Computed values

elementary step SiH2Cl* + * → SiH2* + Cl* on Mo(321); rev-vdW-DF2 (remark: this method missed its lab check; further bonds break past the saddle); E_TS − E_IS, with the adsorbed reactant as initial state: 0.14 eV
amorphous HfO2 with 6.7 OH/nm², reaction O-[C4H12NSi]* + HfCp2Cl2 → O-Hf(C5H5)2Cl* + [C4H12NSi]Cl (HfCp2Cl2 = dichlorobis(cyclopentadienyl)hafnium) at a full inhibitor layer of bis(dimethylamino)dimethylsilane (bound by SiMe2(NMe2)2 + H* → SiC4H12N* + C2H7N; 1.7 per nm²), less one molecule per cell,, supercell area of 1.19 nm²; rev-vdW-DF2//r2SCAN+rVV10 (remark: not checked against measurements; an unconfirmed saddle; one patch of a glass that a learned potential made); apparent barrier (transition state vs. separated reactants): 1.38 eV; transition-state energy relative to the adsorbed state: 2.56 eV
polar o-Hf0.75Zr0.25O2 with 6.25% of the cations replaced by Sc and 1.56% of the O sites left vacant as compensation, unstressed, one Hf23Zr7Sc2O63 special quasi-random structure, single-domain, long axis labelled 1, positive 3 along the polarization relative to the fluorite parent phase; r²SCAN (remark: not checked against measurements); elastic tensor component C44: 87 GPa; elastic tensor component C55: 84 GPa; elastic tensor component C66: 121 GPa
clean Ru(0001) surface, reaction HfCl4 → HfCl3* + Cl* at a full inhibitor layer of thiophene (bound by thiophene → C4H4S*; 2.5 per nm²), A = 1.57 nm², P = 10 Pa; transition-state theory on rev-vdW-DF2//r2SCAN+rVV10 (remark: not checked against measurements; an unconfirmed saddle; the product can fall back, so it assumes a further step that takes 1 s; with estimated vibrations); log10 of net reaction events per site per second at 150 °C, disregarding competing reactions: -3.8; log10 of net reaction events per site per second at 250 °C, disregarding competing reactions: -5.6; log10 of net reaction events per site per second at 350 °C, disregarding competing reactions: -6.8
4-atom Mo cluster on the Rh(111) surface, lowest-energy structure found, unreacted with the surface; GGA-PBEsol (remark: the same calculation in r2SCAN+rVV10 missed its lab check; rests on an intact structure that is metastable against reacting with the surface); average adatom–adatom binding energy per atom of the cluster, isolated-adatom reference (positive = attractive): 0.41 eV; adatom detachment energy (one atom, final state an isolated adatom): 0.57 eV; E_f/atom, referenced to the bulk metal: 1.04 eV; average energy per atom needed to remove all atoms of the cluster from the surface to vacuum as free atoms: 6.08 eV; binding energy relative to separate adsorbed clusters of 2 and 2 atoms (positive if bound): 1.60 eV
isolated neutral K–Sn atom pair, lowest-lying state found, classical elastic scattering, repulsive part of the interaction, vs. relative kinetic energy; scalar-relativistic CCSD(T) (remark: not checked against measurements); diffusion cross-section Q⁽¹⁾ at E = 100 eV: 4.71 Å²; diffusion cross-section Q⁽¹⁾ at E = 300 eV: 2.74 Å²; diffusion cross-section Q⁽¹⁾ at E = 1000 eV: 1.41 Å²; diffusion cross-section Q⁽¹⁾ at E = 3000 eV: 0.693 Å²
otherwise H-covered Si(001)-2×1, band of the Si-B stretch of BH2 bonded to Ge and Si (mixed with the skeletal bend at Ge bonded to B and two Si; motion of the slab's own bonds; one mode per cell) at the reacting site after the step BH3(g) → BH2* + H* (at the two atoms of one dimer (bare Si and bare Ge)), 2.4 nm² cell; rev-vdW-DF2 (remark: the product may have lower forms); vibrational frequency in the harmonic approximation: 473 cm⁻¹
alpha-quartz GeO2 (P3_121), F-on-O substitution complexed with a missing Ge atom, lowest-energy configuration for each charge state; HSE (remark: the supercell may bias an open shell's anisotropy; it may have changed its form; not checked against measurements); formation energy at -2% (001) biaxial strain relative to the unstrained crystal, q = 0: -182 meV
reaction CHCC* → CH* + C2* on Mo/Si-terminated tetragonal MoSi2(110); optB88-vdW//rev-vdW-DF2 (remark: not checked against measurements); reaction energy with each species adsorbed separately: -0.85 eV
H3PO4-assisted hydrolysis of the Si–O bond in the SiO2 cluster model Si(OSiH3)(OH)2-OSiH3 in aqueous solution, with 3 extra explicit water molecules and 1 M etchant, via an associative route; PBE0-D3(BJ)/SMD//B3LYP-D4 (remark: this method missed its lab check; the change with temperature is unreliable); common logarithm of the transition-state theory (TST) rate per bond per second in 1 molar etchant at 80 °C: -1.0; common logarithm of the transition-state theory (TST) rate per bond per second in 1 molar etchant at 160 °C: -0.7
amorphous In-Ga-Zn oxide (In:Ga:Zn = 1:1:2), Zn atom (bonded to 4 O; 3.39 Å from the defect) at an O vacancy holding one H (charge +1; as H on metal; the missing O was bonded to 1 In, 1 Ga and 2 Zn; nearest metals Zn at 1.6 Å, In at 2.0 Å, Ga at 2.5 Å, Zn at 3.1 Å and Zn at 3.3 Å); r²SCAN (remark: such values missed their lab check; a learned potential made the glass; includes a lasting rearrangement of the glass); ⁶⁷Zn C_Q: 25.1 MHz; asymmetry η_Q of the quadrupole coupling tensor: 0.10
single Mo adatom on Zn(1 ML, pseudomorphic)/Cu(111); RPBE (remark: not checked against measurements; functionals disagree on its spin; the added element's arrangement is assumed); lowest hopping diffusion barrier: 0.474 eV
excess Cu atom in non-crystalline Ti42C17N41, largest interstitial voids as initial sites, relaxed, arithmetic mean over sites; r²SCAN (remark: this method missed its lab check; a learned potential made the glass; single hops understate the barrier to diffusion); migration barrier of the lowest-energy single hop, relative to its starting site: 0.80 eV; E_sol(TS) of the lowest-barrier hop, ref. bulk Cu: 1.45 eV
α-cristobalite SiO2(101) with 4.9 single silanols per nm², N atom (in a molecule with no bond to the surface; bonded to 3 C; accepting an H bond from O) of intact adsorbed NMe3, coverage 0.61 per nm²; HSE06 ΔSCF on r2SCAN+rVV10 geometries (remark: its lab check passed, but had no case like this); N 1s BE (vs. E_vac of the adsorbate-free surface, one-point calibration to experiment): 405.64 eV
initially bare TiN(100), after replacing 11.2 N per nm² by 2 O each, removal of one surface atom as TiO2(g), 0.71 nm² cell; rev-vdW-DF2//r2SCAN+rVV10 (remark: not checked against measurements; a rebuilt layer, which a real surface needn't reach; an upper bound); lowest-energy removal cost among the sites examined, any ligands taken off the surface: 7.88 eV
the reaction Mo(NH3)Br4* → Mo(NH2)Br4* + H* on Mo/N-terminated β-Mo2N(001); rev-vdW-DF2; N-H separation at the saddle point for the dissociating bond: 1.34 Å; ν‡ (magnitude of the imaginary frequency, fixed slab): 1147 cm⁻¹; transition-state net Bader charge of the adsorbate: -1.10 e; zero-point energy correction to the forward activation energy: -0.18 eV
fluorinated (111) surface of cubic bixbyite In2O3, 3.4 F atoms/nm², reaction In(acac)2* + F* + Hacac(g) → In(acac)3* + HF(g) at a top In atom (originally bonded to 3 O and 3 F), cell area 1.78 nm²; rev-vdW-DF2//r2SCAN+rVV10 (remark: not checked against measurements; a state may be metastable); reaction energy of ligand uptake: 0.76 eV
ZrAl (Cmcm), Zr_Al–V_Al defect complex; PBEsol + transition-state theory with r2SCAN vibrations (remark: the same calculation in r2SCAN missed its lab check on diffusion in compounds); log10 D_d ∥ a (defect diffusivity in cm²/s, T = 300 °C): -16.5
an isolated pair of neutral Rh and Bi atoms, lowest electronic state found, relative to the separate atoms; scalar-relativistic Hartree-Fock (remark: not checked against measurements; lacks spin-orbit coupling, which matters here); potential energy of interaction with the atoms 2 Å apart: 4.909 eV; potential energy of interaction with the atoms 2.2 Å apart: 1.884 eV; potential energy of interaction with the atoms 2.4 Å apart: 0.478 eV
ScAl7N8 (Cm), Ru-on-Sc substitution, ordered phase of the alloy; r2SCAN with HSE06 band edges (remark: such peaks were too low in GaN); PL peak position for radiative hole capture by the 0 charge state: 2.53 eV
YAl3N4 (Cm), F in an interstitial position, ordered phase of the alloy; r2SCAN with HSE06 band edges (remark: a lower state may be missing; the guest may have taken a host atom's site; a further charge may be stable); highest stable charge q: 2 e
oxygen vacancy with 2 incorporated hydrogen atoms near the interface of amorphous SiO2 on amorphous InGaZnO4, d_int = 1.6 Å (in a-SiO2, from interface #1); r²SCAN (remark: one site in one model; the passivant doesn't stay bonded at the defect; its depth differs with its charge; this method missed its lab check); O–H bond length in charge state +4: 1.023 Å; oxygen–hydrogen harmonic stretching wavenumber, charge state +4: 2611 cm⁻¹; anharmonic O-H stretch wavenumber, charge state +4: 2030 cm⁻¹; harmonic vibrational frequency of the O-D stretch, charge +4: 1901 cm⁻¹; anharmonic O-D stretching frequency, charge state +4: 1598 cm⁻¹
amorphous InGaZnO4 with 6.9 OH per nm², surface Ga atom (bonded to 4 O, and to N of the adsorbate; 0.7 Å below the adsorbate-free surface's top heavy atom) beside intact adsorbed HfCp(NMe2)3, coverage 0.86 per nm²; PBEsol ΔSCF on r2SCAN+rVV10 geometries (remark: its lab check passed, but had no case like this; one small patch, and a learned potential made the glass; the surface is metastable, as it has a lower form); Ga 2p3/2 core-level shift with respect to the substrate line: 0.06 eV
a free-standing (111) film of 5 cation layers cut from cubic (Fm-3m) ZrO2, bare, held to its symmetry; PBEsol on r2SCAN+rVV10 geometries (remark: not checked against measurements); total energy of the corresponding bulk phase relative to the bulk m-phase (P21/c): 143.3 meV per cation